Simulation summary

r²SCAN+rVV10 gives the removal of one surface atom as GaBr3(g) on initially clean amorphous InGaZnO<sub>4</sub> after adsorption of 7.7 HBr/nm² (A = 1.16 nm² per surface cell) (remark: not checked against measurements; a rebuilt layer, which a real surface needn't reach; an upper bound; one patch of a glass that a learned potential made) a removal energy at the easiest site found, with any ligands taken from the surface of 2.75 eV.